Calculated properties

## Ba2Fe4S3Se3 (Amm2)
PBEsol results
remark: doubtful
density of states within about 0.4 eV of the Fermi energy: 0.656 states/eV per atom

## tetragonal Al3S4 (I41/amd, tetragonal)
PBE results
density of states within about 0.4 eV of the Fermi energy: 0.230 states/eV per atom

## trigonal S3TeZr2 (P3m1, trigonal), under +3% of biaxial strain in the (0001) plane (on the ordered crystal's own axes)
PBE+D3(BJ) results
remark: doubtful: the average over energy may be far from the value at the Fermi level itself, and can even change the other way
density of states within about 0.4 eV of the Fermi energy: 0.499 states/eV per atom

## hexagonal ReSiTi (P-62m, hexagonal)
r2SCAN results
density of states within about 0.4 eV of the Fermi energy: 0.243 states/eV per atom